Computed values

crystal	space group	functional	result
Sr3SiO5	P-43m	DFT (PBEsol)	shear modulus (Hill average) 42.14 GPa; Young's modulus (Hill average) 110.1 GPa; elastic constant C11 133.0 GPa; elastic constant C12 75.82 GPa; elastic constant C44 54.63 GPa
Sr2Cu3Ge	R-3m	SevenNet-l3i5 (machine-learned potential)	shear modulus (Hill average) 19.63 GPa; Young's modulus (Hill average) 52.00 GPa; elastic constant C11 86.22 GPa; elastic constant C12 36.40 GPa; elastic constant C13 35.16 GPa; elastic constant C33 64.16 GPa
NaHClBr	#8	PET-OMAD-S (machine-learned potential)	shear modulus (Hill average) 2.25 GPa; Young's modulus (Hill average) 6.36 GPa; Poisson's ratio (Hill average) 0.416; longitudinal speed of sound in a polycrystal 2.640 km/s; transverse speed of sound in a polycrystal 0.999 km/s; elastic Debye temperature 114.3 K
MoCu$_{3}$N$_{4}$	#31	PET-OMat-S (machine-learned potential)	shear modulus (Hill average) 28.27 GPa; Young's modulus (Hill average) 79.61 GPa; Poisson's ratio (Hill average) 0.408; longitudinal speed of sound in a polycrystal 5.447 km/s; transverse speed of sound in a polycrystal 2.147 km/s; elastic Debye temperature 320.1 K
Hf$_{3}$Si$_{3}$N$_{8}$	#166	MACE-MPA-0 (machine-learned potential)	shear modulus (Hill average) 86.17 GPa; Young's modulus (Hill average) 227.0 GPa; elastic constant C11 303.4 GPa; elastic constant C12 141.4 GPa; elastic constant C13 136.2 GPa; elastic constant C33 454.5 GPa
Ag$_{3}$Cd$_{2}$Sr	#191	MACE-MPA-0 (machine-learned potential)	shear modulus (Hill average) 22.37 GPa; Young's modulus (Hill average) 57.97 GPa; elastic constant C11 72.74 GPa; elastic constant C12 28.48 GPa; elastic constant C13 34.53 GPa; elastic constant C33 89.58 GPa
Ni$_{3}$Ca$_{2}$As	#166	SevenNet-l3i5 (machine-learned potential)	shear modulus (Hill average) 42.53 GPa; Young's modulus (Hill average) 112.0 GPa; elastic constant C11 169.2 GPa; elastic constant C12 67.99 GPa; elastic constant C13 71.26 GPa; elastic constant C33 157.9 GPa
HgP$_{2}$	#98	PET-MAD-S 1.6 (machine-learned potential)	shear modulus (Hill average) 17.59 GPa; Young's modulus (Hill average) 46.31 GPa; elastic constant C11 52.27 GPa; elastic constant C12 32.69 GPa; elastic constant C13 30.87 GPa; elastic constant C33 95.74 GPa
HfAg5	P4/mmm	MACE-MPA-0 (machine-learned potential)	shear modulus (Hill average) 21.71 GPa; Young's modulus (Hill average) 60.13 GPa; elastic constant C11 110.3 GPa; elastic constant C12 61.42 GPa; elastic constant C13 87.40 GPa; elastic constant C33 100.4 GPa
RhLaLiSb	#216	DFT (PBEsol)	shear modulus (Hill average) 43.95 GPa; Young's modulus (Hill average) 114.5 GPa; elastic constant C11 159.6 GPa; elastic constant C12 65.11 GPa; elastic constant C44 41.88 GPa
Tl$_{2}$Au$_{2}$I$_{3}$Br$_{5}$	#1	rVV10	shear modulus (Hill average) 5.05 GPa; Young's modulus (Hill average) 13.77 GPa; highest zone-centre vibration of the computed cell 216.3 cm⁻¹; energy of mixing from AuTlBr4 and AuTlI4 in the C2/m structure -1.628 meV/atom; Poisson's ratio (Hill average) 0.364
Ba$_{6}$S$_{5}$Te	#12	SevenNet-0 (machine-learned potential)	shear modulus (Hill average) 18.33 GPa; Young's modulus (Hill average) 46.77 GPa; Poisson's ratio (Hill average) 0.276; longitudinal speed of sound in a polycrystal 3.695 km/s; transverse speed of sound in a polycrystal 2.056 km/s; elastic Debye temperature 207.4 K